Computed values

## MgZn7S4O4 [Cm]
r²SCAN results
mean bond length at the O site for 4-fold coordination: 2.009 Å
mean bond length at the S site for 4-fold coordination: 2.325 Å